Simulation summary

O7 Rb2 W2 in P21/c, #14 by r²SCAN => elastic stiffness C11 123 GPa, elastic stiffness C12 28.1 GPa, elastic stiffness C13 58.5 GPa, elastic stiffness C22 54.1 GPa, elastic stiffness C23 34.8 GPa, elastic stiffness C33 152 GPa